Calculated properties

* gaseous SiCl2(NMe2)2, name: dichlorobis(dimethylamino)silane: G0W0@ωB97X-D3(BJ)//ωB97X-D3(BJ) (remark: not checked against measurements) binding energy of occupied level 21 counted down from the HOMO, degenerate levels counted once 28.4 eV